Compound	System	Functional	Bader charge of In [e]	Hirshfeld moment of In [μB]	Net spin moment [μB]	Shortest In-C distance [Å]
one In atom on free-standing graphene with a single C vacancy, at 4% biaxial tension	where it lands	r2SCAN+rVV10	0.64	0.27	3	2.45